{"formula": "Cu2SnS3", "sg": "Cm", "case": "+2% uniaxial strain along [100]", "xc": "GGA-PBEsol", "density of states N(E) averaged over approximately EF ± 0.4 eV [states/eV per atom]": 0.352, "energy difference ΔE with respect to the unstrained lattice [meV per atom]": 1.313, "uniaxial stress (+ tensile, − compressive) [GPa]": 1.075}
{"formula": "ordered NbWSe2.5Te1.5", "sg": "P3m1", "xc": "GGA-PBE", "density of states N(E) averaged over approximately EF ± 0.4 eV [states/eV per atom]": 0.444}
{"formula": "CdSnO2", "sg": "Pm", "xc": "PBE+D3(BJ)", "density of states N(E) averaged over approximately EF ± 0.4 eV [states/eV per atom]": 0.068}
{"formula": "C14 Laves phase NbFe2", "sg": "P63/mmc", "xc": "GGA-PBEsol", "remark": "doubtful", "density of states N(E) averaged over approximately EF ± 0.4 eV [states/eV per atom]": 1.301, "spin polarization P close to the Fermi level [%]": 1.35, "largest local spin magnetic moment μ_spin [Bohr magnetons]": 0.967}
{"formula": "CoNiSi4", "sg": "P4/nmm", "case": "+1.8% shear strain between [001] and [100]", "xc": "GGA-PBEsol", "density of states N(E) averaged over approximately EF ± 0.4 eV [states/eV per atom]": 0.203, "energy difference ΔE with respect to the unstrained lattice [meV per atom]": 1.445, "shear component of the stress tensor [GPa]": 1.957}
{"formula": "Na9Ga4", "sg": "Cmcm", "case": "+1% biaxial strain in the (001) plane", "xc": "DFT-LDA", "remark": "doubtful", "density of states N(E) averaged over approximately EF ± 0.4 eV [states/eV per atom]": 0.399}
{"formula": "NiS", "sg": "F-43m", "xc": "r2SCAN meta-GGA", "density of states N(E) averaged over approximately EF ± 0.4 eV [states/eV per atom]": 0.977, "highest Γ-point phonon frequency of the simulation cell [1/cm]": 347.5}
{"formula": "HgMnSSe", "sg": "R3m", "xc": "r2SCAN meta-GGA", "density of states N(E) averaged over approximately EF ± 0.4 eV [states/eV per atom]": 0.257, "largest local spin magnetic moment μ_spin [Bohr magnetons]": 2.852}
{"formula": "ordered Hf0.25Ti0.75Si2", "sg": "Amm2", "xc": "r2SCAN+rVV10", "density of states N(E) averaged over approximately EF ± 0.4 eV [states/eV per atom]": 0.259}
{"formula": "Li2CuAlN2", "sg": "Pmn21", "xc": "GGA-PBE", "density of states N(E) averaged over approximately EF ± 0.4 eV [states/eV per atom]": 0.035}
{"formula": "CsLaP2O7", "sg": "P4/mmm", "xc": "r2SCAN meta-GGA", "density of states N(E) averaged over approximately EF ± 0.4 eV [states/eV per atom]": 0.043}
{"formula": "TaWMo2Se8", "sg": "Pmm2", "case": "+2.4% biaxial strain in the (010) plane, other dimensions held", "xc": "GFN1-xTB (tight binding)", "density of states N(E) averaged over approximately EF ± 0.4 eV [states/eV per atom]": 0.314, "energy difference ΔE with respect to the unstrained lattice [meV per atom]": 11.73, "mean in-plane normal stress in the tension-positive convention [GPa]": 3.904}
{"formula": "Ge5Si6", "sg": "C2/c", "case": "at 6 GPa", "xc": "GGA-PBEsol", "density of states N(E) averaged over approximately EF ± 0.4 eV [states/eV per atom]": 0.391}
{"formula": "Zn4S5F3", "sg": "Imm2", "xc": "GGA-PBE", "density of states N(E) averaged over approximately EF ± 0.4 eV [states/eV per atom]": 0.216}
{"formula": "ZrTa8AlC6", "sg": "P-6m2", "case": "+1.6% biaxial strain in the (0001) plane", "xc": "GGA-PBEsol", "density of states N(E) averaged over approximately EF ± 0.4 eV [states/eV per atom]": 0.410, "energy difference ΔE with respect to the unstrained lattice [meV per atom]": 10.54, "mean in-plane normal stress in the tension-positive convention [GPa]": 7.893}
{"formula": "Ta3CB2", "sg": "Amm2", "case": "on the lattice of Ta3CN2", "xc": "r2SCAN meta-GGA", "density of states N(E) averaged over approximately EF ± 0.4 eV [states/eV per atom]": 0.419}
{"formula": "Mg2Cu", "sg": "P6222", "case": "+1% uniaxial strain along [1-100]", "xc": "r2SCAN meta-GGA", "density of states N(E) averaged over approximately EF ± 0.4 eV [states/eV per atom]": 0.305, "energy difference ΔE with respect to the unstrained lattice [meV per atom]": 0.386, "uniaxial stress (+ tensile, − compressive) [GPa]": 0.767}
{"formula": "Nb2S3Se", "sg": "P-6m2", "case": "P3m1 order with 15% unlike pairs", "xc": "vdW-DF-C09", "remark": "doubtful", "density of states N(E) averaged over approximately EF ± 0.4 eV [states/eV per atom]": 0.700}
{"formula": "TaW3S7Se", "sg": "P3m1", "xc": "PBE+D3(BJ)", "density of states N(E) averaged over approximately EF ± 0.4 eV [states/eV per atom]": 0.177}
{"formula": "InBi", "sg": "P4/nmm", "xc": "GGA-PBEsol", "density of states N(E) averaged over approximately EF ± 0.4 eV [states/eV per atom]": 0.327, "polarization-averaged intraband plasma energy [eV]": 4.041, "unscreened plasma energy in the basal plane [eV]": 4.370, "bare c-axis plasma frequency ωp,c [eV]": 3.283, "product of resistivity and electron mean free path, averaged over directions [10⁻¹⁶ Ω m²]": 28.04, "basal-plane ρλ [10⁻¹⁶ Ω m²]": 25.32}
{"formula": "PdSe", "sg": "P42/m", "case": "+1% uniaxial strain along [100]", "xc": "GGA-PBEsol", "density of states N(E) averaged over approximately EF ± 0.4 eV [states/eV per atom]": 0.220, "energy difference ΔE with respect to the unstrained lattice [meV per atom]": 0.392, "uniaxial stress (+ tensile, − compressive) [GPa]": 0.675}
{"formula": "Nb4AlC3", "sg": "P63/mmc", "case": "-0.75% biaxial strain in the (11-20) plane", "xc": "r2SCAN meta-GGA", "density of states N(E) averaged over approximately EF ± 0.4 eV [states/eV per atom]": 0.288, "energy difference ΔE with respect to the unstrained lattice [meV per atom]": 2.235, "mean in-plane normal stress in the tension-positive convention [GPa]": -3.542}
{"formula": "InGaSiO4", "sg": "C2/m", "xc": "GGA-PBEsol", "density of states N(E) averaged over approximately EF ± 0.4 eV [states/eV per atom]": 0.154}
{"formula": "Li2AgBi", "sg": "Pm-3m", "xc": "GGA-PBE", "remark": "doubtful", "density of states N(E) averaged over approximately EF ± 0.4 eV [states/eV per atom]": 0.338}
{"formula": "Al3B3N5As", "sg": "P3m1", "xc": "rev-vdW-DF2", "density of states N(E) averaged over approximately EF ± 0.4 eV [states/eV per atom]": 0.173}
{"formula": "Ti2Al3C4", "sg": "P63/mmc", "xc": "GGA-PBE", "density of states N(E) averaged over approximately EF ± 0.4 eV [states/eV per atom]": 0.164}
{"formula": "In", "sg": "Cmme", "case": "at 1 GPa", "xc": "GGA-PBE", "density of states N(E) averaged over approximately EF ± 0.4 eV [states/eV per atom]": 0.467}
{"formula": "GeSi3C3Sn", "sg": "Pm", "case": "+1.5% uniaxial strain along [001], other dimensions held", "xc": "TPSS", "density of states N(E) averaged over approximately EF ± 0.4 eV [states/eV per atom]": 0.091}
{"formula": "Sr5Bi3", "sg": "P63/mcm", "xc": "GGA-PBEsol", "density of states N(E) averaged over approximately EF ± 0.4 eV [states/eV per atom]": 0.324}
{"formula": "BaZrPb2S7", "sg": "Imma", "xc": "GGA-PBEsol", "density of states N(E) averaged over approximately EF ± 0.4 eV [states/eV per atom]": 0.328}
{"formula": "ordered TaW0.5Mo0.5Se4", "sg": "P3m1", "case": "-3% biaxial strain in the (0001) plane", "xc": "DFT-LDA", "density of states N(E) averaged over approximately EF ± 0.4 eV [states/eV per atom]": 0.393}
{"formula": "Ti2Ta2NbVC6", "sg": "Amm2", "case": "-1.5% uniaxial strain along [001]", "xc": "DFT-LDA", "density of states N(E) averaged over approximately EF ± 0.4 eV [states/eV per atom]": 0.394}